Nb6ZnBi2 (space group P-62m, hexagonal) was studied in PET-MAD-S 1.6 (machine-learned potential), where its C44 equals 60.01 GPa, its ν (Hill average) equals 0.331, its aggregate compressional wave velocity V_P equals 4.467 km/s, its shear sound speed (polycrystalline) equals 2.248 km/s and its Debye temperature derived from elastic moduli equals 278.3 K.

Within DFT-LDA, Na3SeO4F (space group I4/mcm, tetragonal) (remark: doubtful) is found to have a hole conductivity effective mass (directional harmonic mean) of 2.267 m0.

Within HSE06 hybrid DFT, SrCoAlO6 (space group P-31c) (on the lattice of SrCoGaO6) is found to have a largest on-site spin moment of 0.548 μ_B.

Within N12, MoAu2 (space group Cmcm, orthorhombic) is found to have a density of electronic states g(E) within roughly 0.2 eV on either side of the Fermi level of 0.896 states/eV per atom.

FePt2Ni (space group P4/mmm, tetragonal) (+0.75% biaxial strain parallel to (001)) was studied in DFT (PBEsol), where its volume per atom equals 13.3 Å³ per atom.

TiTaFeRh (space group F-43m) was studied in MACE-MPA-0 (machine-learned potential), where its volume per atom equals 14.9 Å³ per atom.

Na2TiF6 (space group P-31m) was studied in DFT (PBEsol), where its mass per unit volume equals 2.959 g/cc, its average nearest-neighbour interatomic distance equals 1.974 Å, its cell length a equals 5.398 Å, its c lattice constant equals 4.622 Å and its average distance from the Ti site to its 6 nearest neighbors equals 1.881 Å. When Na2TiF6 (hexagonal, P-3m1) is measured, the density is 2.78 g/cm³.

HZn2PSe5 (space group P-1) was studied in SevenNet-0 (machine-learned potential) (remark: doubtful: it relaxed to a cell whose proportions differ from the given one's by over 8%), where its formation energy equals -0.30 eV/atom.

Zr3Rh2Pt (space group P4/mmm, tetragonal) was studied in HSE06 hybrid DFT, where its volume per atom equals 17.9 Å³ per atom.

Fe6PtGe (space group P4/mmm, tetragonal) was studied in PET-OMat-S (machine-learned potential), where its lowest optical-branch frequency at the BZ center (negative for an imaginary mode) equals 105.7 cm-1.

Within SG4, wolframite-type GaTaO4 (space group P2/c) is found to have a calculated direct gap E_g,dir of 3.721 eV.

Within DFT-LDA, C2H4N2S2 (space group P21/c) (at 1 GPa) (remark: doubtful) is found to have a hole conductivity effective mass (directional harmonic mean) of 2.361 m0.

V2TiTa2C5 (space group R3m, rhombohedral) was studied in DFT (PBEsol), where its formation energy equals -0.65 eV/atom.

C6H14O5 (space group C2) (at 4.5 GPa) was studied in mBEEF, where its hole conductivity effective mass (directional harmonic mean) equals 1.979 m0.

Within optPBE-vdW, Nb2WAl (space group P4/mmm, tetragonal) (remark: without LO-TO splitting) is found to have a maximum zone-center phonon frequency (no LO-TO splitting) of 296 cm-1.

Within r²SCANh, In5AlN6 (space group Pm, monoclinic) is found to have a calculated direct gap E_g,dir of 0.942 eV.

Within r2SCAN meta-GGA, Tl4RuO4 (space group C2/m, monoclinic) (remark: doubtful) is found to have a spin polarisation of the electronic states near the Fermi level of 89.36 %.

V10Ru (space group C2/m, monoclinic) was studied in HSE06 hybrid DFT, where its density of electronic states g(E) within roughly 0.4 eV on either side of the Fermi level equals 0.878 states/eV per atom.

Within r2SCAN meta-GGA, HfRhIn5 (space group P4/mmm) is found to have a C33 of 151.9 GPa, a C44 of 33.90 GPa, a ν (Hill average) of 0.328, an aggregate compressional wave velocity V_P of 3.902 km/s, a shear sound speed (polycrystalline) of 1.974 km/s and a Debye temperature derived from elastic moduli of 236.8 K.

Ba2SnSb2 (space group Immm, orthorhombic) was studied in r2SCAN meta-GGA, where its density of electronic states g(E) within roughly 0.2 eV on either side of the Fermi level equals 0.373 states/eV per atom.

LiLuPdGe (space group F-43m, cubic) was studied in DFT (PBEsol), where its calculated direct gap E_g,dir equals 0.903 eV.

A two-dimensional structure of GeSSe was studied in DFT (PBEsol) (remark: doubtful), where its work function φ equals 5.87 eV.

Within HSEsol, Ge2TeS3 (space group C2, monoclinic) is found to have a calculated direct gap E_g,dir of 2.674 eV and a median optical excitation energy of 5.965 eV.

Within DFT (PBEsol), ZrPd3Ge4 (space group Pm, monoclinic) is found to have a density of electronic states g(E) within roughly 0.2 eV on either side of the Fermi level of 0.560 states/eV per atom.